Calculated properties

LaPd2Al3 (P6/mmm, No. 191) by DFT (PBEsol) (remark: without LO-TO splitting) → top optical phonon 407 cm⁻¹
ordered CdS0.75Se0.25 (Amm2, No. 38) by DD-RSH-CAM → calculated smallest direct gap 2.322 eV